First-principles data

compound & functional & remark & bond dissociation energy at 0 K [eV] \\
\hline
dissociation of gaseous SnH(CF$_{3}$) into SnH and CF$_{3}$ & PBE0-D3(BJ)//ωB97X-D3(BJ) & not checked against measurements & 2.22 \\